Simulation summary

Gd3ScO6 in Ia-3 | DFT (r2SCAN) | energy of formation -3.73 eV per atom
Nd2Co2Ga in Immm | DFT (r2SCAN) | energy of formation -0.22 eV per atom
Cu2ZnSiSe4 in I-4 | r²SCAN+rVV10 | energy of formation -0.48 eV per atom
Cr2TiSe4 in Cm | DFT (r2SCAN) | energy of formation -0.99 eV per atom
CaRuO3 in Pnma | DFT (r2SCAN) | energy of formation -2.09 eV per atom
CuGeSiP3 in Cm | DFT (r2SCAN) | energy of formation -0.20 eV per atom
sodium dimolybdate in Cmce | DFT (r2SCAN) | energy of formation -2.21 eV per atom [measured: formation enthalpy = -2361 kJ/mol, or -2.2246 eV/atom (orthorhombic, 298 K)]
FeGa in Pmna | DFT (r2SCAN) | energy of formation -0.04 eV per atom
MgV2O4 in I4_1/a | r²SCAN+U | energy of formation -2.70 eV per atom
Ni3Co2Se8 in C2/m | DFT (r2SCAN) | energy of formation -0.33 eV per atom
CaMnBi2 in P4/nmm | DFT (r2SCAN) | energy of formation -0.51 eV per atom
TiCoNi2 in Amm2 | DFT (r2SCAN) | energy of formation -0.34 eV per atom
Ag3F5 in P21/m | DFT (r2SCAN) | energy of formation -1.27 eV per atom
Ba2InOsO6 in Fm-3m | hybrid DFT (HSE06) | energy of formation -2.02 eV per atom
Ca3Si2P4 in P21/c | DFT (r2SCAN) | energy of formation -1.04 eV per atom
Fe10GaB3 in Fm-3m | DFT (r2SCAN) | energy of formation -0.09 eV per atom